At the DFT (r2SCAN) level, Zr6MnAs2 (P-62m) shows a formation energy of -0.71 eV per atom.

According to r2SCAN shifted to the HSE06 gap, PbMg(BO$_3$)$_2$ (R$\bar{3}$, No. 148) has a refractive index at 589 nm (across c) of 2.02 and a refractive index at 589 nm (along c) of 1.86.

According to r2SCAN+rVV10, Cs3SnBr7 (P4/mbm) has a nearest neighbours (Sn–Br) of 2.59 Å and a nearest neighbours (Cs–Br) of 3.58 Å.

According to r2SCAN+rVV10, CsTlHg$_2$Se$_4$ (I222, No. 23) has a mean Bader basin volume (Cs) of 37.1 Å³, a mean Bader basin volume (Tl) of 25.4 Å³, a mean Bader basin volume (Hg) of 28.3 Å³ and a mean Bader basin volume (Se) of 35.6 Å³.